[r2SCAN-D4//ωB97X-D3(BJ)] the gas-phase dissociative ionization e⁻ + TiF3(NH3) → TiF2(NH3)⁺ + F + 2 e⁻ (remark: not checked against measurements): reaction threshold energy from thermochemistry at 0 K = 12.52 eV